Sr4N2HBr (R-3m) by r²SCAN -> lattice constant a 3.874 Å, lattice parameter c 40.89 Å
hexagonal Zr3Ti2Sb3 (P63/mcm, no. 193), W_{Ti}, 1 in 8 by r²SCAN -> lattice constant a 8.279 Å, lattice parameter c 5.578 Å, average bond length at the dopant site (8 nearest neighbors) 2.870 Å, relative change in mean atomic volume -0.332 %